Computed values

Q: What does LAK ΔSCF on r2SCAN geometries give for a Ga atom (neighbours O at 1.85, 1.86, 1.86 and 1.89 Å; nearest metal In at 2.98 Å; 3.29 Å from the defect) at an O vacancy (charge +2; the missing O was bonded to 3 In and 1 Zn; nearest metals In at 1.8 Å, Zn at 2.2 Å, In at 2.4 Å, In at 2.6 Å and Zn at 3.3 Å) in InGaZnO4 quenched into the amorphous state at 270 K ps⁻¹ (remark: not checked against measurements; a learned potential made the glass; includes a lasting rearrangement of the glass; without the cell's charged background, about 0.2 eV higher per unit of positive charge)?
A: The core-level Ga 2p binding-energy shift (relative to its element's mean in the defect-free film) is 0.53 eV.

Q: What does r2SCAN+rVV10 give for the etch step (*Si)GeBr3 + HF(g) + H2O(g) → *SiH + GeBr3F(g) + H2O(g) (HF breaking the last Ge-Si back bond, with H2O as the proton's relay) on slab of Si(111) whose top-layer atoms are each capped with one H (simulation box with 1.15 nm² in-plane area) (remark: this method missed its lab check on barriers)?
A: The activation barrier (from the adsorbed state) is 2.65 eV, the transition-state energy (relative to the separated reactants) is 1.79 eV and the reverse barrier (from the adsorbed products) is 2.05 eV.

Task: estimate the LAK on r2SCAN geometries result for a Ga atom (neighbours O at 1.84, 1.84 and 1.87 Å; nearest metal Zn at 2.79 Å; 1.93 Å from the defect) with the most spin in its sphere at an O vacancy holding one H (charge 0; as H on metal; the missing O was bonded to 2 Ga and 1 Zn; nearest metals Zn at 1.4 Å, Ga at 1.9 Å, Ga at 2.3 Å, Zn at 3.1 Å and Zn at 3.7 Å) in a-InGaZnO (In:Ga:Zn = 1:3:2) (remark: a learned potential made the glass; this form is never the stable one in HSE06).
Answer: net s spin on the atom (in its PAW sphere) 0.074 electrons, net p spin on the atom (in its PAW sphere) 0.105 electrons and net d spin on the atom (in its PAW sphere) 0.007 electrons

Task: estimate the PBEsol result for wz-GaN with a cation-site B concentration of 4.17% (film orientation (0001), +2% biaxial strain, single quasi-random Ga46B2N48 supercell, lowest unconstrained path located for switching 48 formula units) (remark: not checked against measurements).
Answer: switching barrier 98.9 meV per formula unit